Simulation summary

Task: estimate the DFT-r2SCAN result for the H-S pair (interstitial H and S on Ru's site) in Ru (P63/mmc) (96-site supercell, 2.17 Å apart, sharing no host neighbours, H beside 3 Ru).
Answer: displacement of S from the ideal lattice site 0.65 Å